amorphous In-Ga-Zn oxide (In:Ga:Zn = 10:1:1), O atom (bonded to 4 In at 2.11 to 2.35 Å) (the higher in coupling of 2 such), defect-free, quenched sample 4; r2SCAN (remark: such values missed their lab check; a learned potential made the glass); quadrupole coupling C_Q of ¹⁷O: 3.43 MHz; field-gradient asymmetry η: 0.29
a-InZnO (In:Zn = 1:2), O atom (bonded to 2 In and 2 Zn; 3.01 Å from the defect) at an O vacancy (charge +2; the missing O was bonded to 4 In; nearest metals In at 2.1 Å, In at 2.2 Å, In at 2.4 Å, In at 2.8 Å and Zn at 3.0 Å); HSE06 on r2SCAN geometries (remark: such values missed their lab check; a learned potential made the glass; includes a lasting rearrangement of the glass); quadrupole coupling C_Q of ¹⁷O: 2.20 MHz
amorphous mixed oxide of indium, gallium and zinc in the atomic proportions 4:2:3, O atom (bonded to 2 In and 1 Ga at 1.80 to 2.24 Å), defect-free, quenched sample 3; r2SCAN (remark: such values missed their lab check; a learned potential made the glass); quadrupole coupling C_Q of ¹⁷O: 4.92 MHz; field-gradient asymmetry η: 0.41
amorphous mixed oxide of indium, gallium and zinc in the atomic proportions 1:4:1, O atom (bonded to 1 In and 2 Ga; 3.27 Å from the defect) at an O vacancy holding two H (charge +2; as one H on metal and a hydroxyl; the missing O was bonded to 1 In and 2 Ga; nearest metals Ga at 1.6 Å, Ga at 2.0 Å, In at 2.6 Å, Ga at 3.2 Å and Ga at 3.3 Å); HSE06 on r2SCAN geometries (remark: such values missed their lab check; a learned potential made the glass); quadrupole coupling C_Q of ¹⁷O: 5.12 MHz